Computed values

Calculations on Rb4MgF6 in R-3c with r²SCAN+rVV10 yield a computed VBM–CBM gap of 6.45 eV. With HSEsol, we obtain for Na2HgSnS4 in I-4, #82 a total (electronic + ionic) dielectric constant of 8.8.